compound; symmetry; case; functional; remark; result
Al4Ga2La(100) surface; Cmmm; film thickness 8.5 Å; GGA-PBEsol; -; electronic density of states near the Fermi level (within about 0.2 eV) 0.510 states/eV per atom
CoCuSnTi; F-43m; bismuth substituting for tin, site fraction 1/8; r²SCAN; doubtful: the moment doesn't fit the electron count, so bands are partly filled on this k-mesh; "net spin magnetization integrated over the cell 1.228 μ_B; largest on-site spin moment 0.827 μ_B"
EuIrSn2(001) surface; Cmcm; film thickness 11.2 Å; GGA-PBEsol; -; workfunction 4.00 eV
In2SnS; I-42d; (110) surface, 6.6 Å film; r2SCAN+D3(BJ)-ATM; -; conduction band minimum below the vacuum level 4.13 eV
Ge3LaTi; P6_3/mmc; yttrium substituting for lanthanum, site fraction 1/6; r²SCAN; -; electronic density of states near the Fermi level (within about 0.4 eV) 0.284 states/eV per atom
Pd8SbSe2(110) surface; C2/m; film thickness 7.7 Å; HISS; -; calculated band-gap energy 0.00 eV
NiRuSi3W(11-20) surface; R3m; film thickness 3.9 Å; r²SCAN; -; electronic density of states near the Fermi level (within about 0.2 eV) 0.617 states/eV per atom
WMoTeS2Se; -; sheet; PBE0@PBE; doubtful; ionization energy 6.47 eV
CdMgO4Zn2; Cmmm; fluorine substituting for oxygen (next to 2 Cd, 2 Mg and 2 Zn), site fraction 1/16; r²SCAN; -; substitution energy E_sub 0.09 eV
vanadium(IV) sulfide; R3m; -; HSE06+D3(BJ); -; net magnetization 0.33 μ_B/atom
La4OSn2; P2_1/m; neutral oxygen vacancy, supercell size: 28 atoms, reference: pure elements; BEEF-vdW; doubtful: it includes the strain energy of another functional's geometry; defect formation enthalpy ΔHf 5.76 eV
PdTa2; Fmmm; -; r²SCAN; -; ΔHf -0.23 eV per atom
CaCu2P2; I4/mmm; -; HSE06; -; electronic density of states near the Fermi level (within about 0.4 eV) 0.156 states/eV per atom
AlCuSSe; I2_12_12_1; -; r²SCAN; -; "a 5.434 Å; lattice parameter b 5.445 Å; lattice constant c 10.77 Å"
F6KU(11-20) surface; R-3; film thickness 11.5 Å; GGA-PBEsol; -; largest on-site spin moment 0.834 μ_B
BaIrNiAs2; I-4m2; (100) surface, 8.0 Å film; GGA-PBEsol; -; workfunction 3.50 eV
BiGaIn6; P4/mmm; neutral bismuth antisite on the gallium site, supercell size: 32 atoms, reference: pure elements; HSE06; doubtful: it includes the strain energy of another functional's geometry; defect formation enthalpy ΔHf 0.30 eV
Pb4SSe3; C2/m; -; HSE06; -; "a 7.493 Å; lattice parameter b 4.328 Å; lattice constant c 14.35 Å; volumetric mass density 7.957 g cm⁻³; avg. NN distance rNN 3.050 Å; mean Se–neighbor distance (6 nearest neighbors) 3.078 Å"
MoPd2; I4/mmm; neutral palladium vacancy, 27-site supercell; optPBE-vdW; -; electronic density of states near the Fermi level (within about 0.4 eV) 0.779 states/eV per atom
N5Y4Zr; I4/m; neutral yttrium vacancy, 30-site supercell; r²SCAN; -; electronic density of states near the Fermi level (within about 0.4 eV) 0.015 states/eV per atom
AlGa2Ni4Pd; P4/mmm; -; r²SCAN; -; "a 3.805 Å; lattice constant c 6.651 Å; volumetric mass density 8.754 g cm⁻³; avg. NN distance rNN 2.491 Å; mean Al–neighbor distance (12 nearest neighbors) 2.532 Å; mean Ga–neighbor distance (12 nearest neighbors) 2.582 Å"
AlPd4Sr2Zn3; P-4m2; neutral zinc vacancy (5-fold site), supercell size: 30 atoms, reference: pure elements; PET-OMat-S (machine-learned potential); -; defect formation enthalpy ΔHf 1.22 eV
HfN6NbTi4; P4mm; zirconium substituting for hafnium, site fraction 1/4; HSE06; -; electronic density of states near the Fermi level (within about 0.4 eV) 0.316 states/eV per atom
Mg2Pt4AlGa3; Fmm2; -; r²SCAN; -; "volumetric mass density 10.61 g cm⁻³; avg. NN distance rNN 2.583 Å; lattice parameter b 8.578 Å; mean Ga–neighbor distance (4 nearest neighbors) 2.586 Å; mean Al–neighbor distance (4 nearest neighbors) 2.575 Å"